First-principles data

crystal  symmetry  case  theory  remark  result
pair of neutral Br atoms in vacuum  -  lowest-lying state found, measured from the free-atom dissociation limit  scalar-relativistic LDA  not checked against measurements  interatomic potential at 1.3 Å 41.36 eV; interatomic potential at 1.4 Å 25.65 eV; interatomic potential at 1.5 Å 15.14 eV; interatomic potential at 1.6 Å 8.186 eV; interatomic potential at 1.8 Å 0.695 eV; interatomic potential at 2 Å -2.245 eV
adsorbate-free W(110)  -  one impact of a neutral 25 eV F atom, incidence ⊥ surface, top-layer W 0.87 Å off the incident axis, another W 0.84 Å off it at depth 2.1 Å, slab T = 0 K, depth from the top host atom (+ below, − above)  r²SCAN molecular dynamics  one trajectory, not a mean  nearest-neighbor distance dNN of the projectile at 0.5 fs 3.13 Å; nearest-neighbor distance dNN of the projectile at 4.3 fs 2.53 Å; nearest-neighbor distance dNN of the projectile at 8 fs 1.95 Å; nearest-neighbor distance dNN of the projectile at 11.8 fs 1.42 Å; nearest-neighbor distance dNN of the projectile at 13.8 fs 1.30 Å; nearest-neighbor distance dNN of the projectile at 17 fs 1.51 Å
gas-phase reaction Fe(CO)4 → Fe(CO)3 + CO  -  -  a collision-limit estimate on PBE0-D3(BJ)  not checked against measurements; a ground state's spin is unsure  upper-bound log10 k(p→∞) at 200 °C, with k in s⁻¹ 2.6; upper-bound log10 k(p→∞) at 300 °C, with k in s⁻¹ 5.3; upper-bound log10 k(p→∞) at 400 °C, with k in s⁻¹ 7.2
α-quartz SiO2  P3221  P on O's site, charge 0, spin 1/2, about C1 symmetry, nucleus: P with 2 Si at 2.16 to 2.17 Å, part of the defect and with the most spin  HSE  the isotropic part lacks core polarization  eigenvalue of A(³¹P) closest to zero -142 MHz; ³¹P A-tensor principal component of second-largest magnitude -151 MHz; strongest principal phosphorus-31 hyperfine coupling 698 MHz
the reaction cyclo[CH(SiI3)CHCHCHCH]* → (Cp)* + SiI3* on Si-terminated tetragonal MoSi2(112)  -  -  harmonic transition-state theory on RPBE//rev-vdW-DF2  the surface itself rearranges  log10 kb (s⁻¹ per site, unit coverages) at 300 °C 1.7
otherwise H-covered Si(110)  -  reaction SiH4(g) → SiH3* + H* (dissociative adsorption) at two bonded surface atoms (bare Si and bare Si), 1.25 nm² cell  transition-state theory on r²SCAN+rVV10  this method missed its lab check on barriers  log10 of the rate constant in s⁻¹ from the adsorbed state at 800 °C 10.4
PFO adsorbed on the Ru(0001) surface  -  -  rev-vdW-DF2  -  net adsorbate charge (Bader partitioning of the electron density) -0.40 e; work function shift on adsorption at 1 adsorbate per 1.02 nm² 0.37 eV; highest harmonic wavenumber of the adsorbate 917 cm^-1
a free-standing (111) film of 5 cation layers cut from polar orthorhombic (Pca21) ZrO2  -  polar axis c, with 1 × (F⁻ added on the positive face and O replaced by F on the negative face) per 46 Å² cell  r²SCAN+rVV10  not checked against measurements  avg. O bond length (O CN = 4, positive polar face) 2.19 Å; mean Bader partial charge on oxygen atoms bridging 4 cations at the face toward which the polarization points -1.35 e
bixbyite In2O3  Ia-3  Sb on In's site, charge +2, on the In site with 6 O at 2.18 Å, atom: O with 1 Sb at 2.01 Å and 3 In at 2.22 to 2.33 Å, 2.0 Å from the defect  HSE06 ΔSCF on r²SCAN geometries  such values missed their lab check  O 1s core-level shift (CLS) referenced to the ideal bulk crystal 1.41 eV
gaseous (1,3-cyclohexadiene)(methylcyclopentadienyl)iridium (Ir(MeCp)(chd))  -  C atom (bonded to H, 2 C and Ir; C-C 1.44 Å, C-Ir 2.18 Å; one of 2 alike), gas phase, single molecule  r²SCAN ΔSCF on r²SCAN+rVV10 geometries  its lab check passed, but lacked some of these elements  C 1s core ionization energy (vacuum-level reference, calibrated using one measured peak) 289.94 eV; C 1s BE shift from C with 4 bonded H neighbors in CH₄ vapor -0.90 eV; C 1s XPS shift due to initial-state effects, relative to C with 4 bonded H neighbors in CH₄ vapor 0.93 eV; C 1s BE shift due to final-state effects, referenced to C with 4 bonded H neighbors in CH₄ vapor -1.83 eV
4-atom Mo cluster on bare Si0.5Ge0.5(100), with buckled dimers (p(2×2))  -  most stable cluster geometry obtained, surface reaction not included  r²SCAN+rVV10  this method missed its lab check; may include a change of the surface itself; an atom lies within the surface; a much lower form may have been missed; rests on an intact structure that is metastable against reacting with the surface; the flat form isn't level  binding energy per atom relative to isolated adatoms (positive = bound) 0.63 eV; adatom detachment energy (one atom, final state an isolated adatom) 0.87 eV; per-atom energy with the bulk metal as zero 1.51 eV; per-atom atomization energy of the supported cluster, to free atoms and the bare surface 4.48 eV; dissociation energy into adsorbed 2-atom and 2-atom clusters 0.61 eV
the gas-phase ion-pair formation e⁻ + SnBr2 → SnBr⁺ + Br⁻ + e⁻  -  -  PBE0-D3(BJ)//ωB97X-D3(BJ)  not checked against measurements  Eth (thermochemical, 0 K) 7.22 eV
an isolated pair of neutral Si and Cr atoms  -  lowest electronic state found, the interaction energy over the bare nuclei's repulsion  scalar-relativistic r²SCAN  not checked against measurements  screening function at r = 0.15 Å 0.355; screening function at r = 0.2 Å 0.271; screening function at r = 0.25 Å 0.216; screening function at r = 0.3 Å 0.174; screening function at r = 0.35 Å 0.138; screening function at r = 0.4 Å 0.110
InGaZnO₄ quenched into the amorphous state at 3 K ps⁻¹  -  Ga atom (with a share of the trapped electrons; neighbours O at 1.88, 1.94 and 1.97 Å; nearest metal Zn at 2.44 Å; 1.76 Å from the defect) at an O vacancy (charge 0; the missing O was bonded to 1 In, 1 Ga and 2 Zn; nearest metals Zn at 1.7 Å, Ga at 1.8 Å, Zn at 2.3 Å, In at 2.4 Å and Zn at 2.9 Å)  LAK ΔSCF on r²SCAN geometries  not checked against measurements; a learned potential made the glass  Ga 2p chemical shift in binding energy, referenced to the average of all Ga sites in the defect-free film -0.20 eV
amorphous mixed oxide of indium, gallium and zinc in the atomic proportions 1:1:2  -  Zn atom (bonded to 4 O at 1.92 to 1.97 Å), quenched, defect-free, sample ID 5  r²SCAN  such values missed their lab check; a learned potential made the glass  C_Q(⁶⁷Zn) 24.3 MHz; EFG asymmetry parameter η 0.27
Cl on S's site in free-standing monolayer WS2 (2H) under 2% biaxial tension  -  -  rev-vdW-DF2  depends on the cell's size; a carrier spreads over the cell; not checked against measurements  E_f(q=0), references Cl₂ gas and α-S 1.45 eV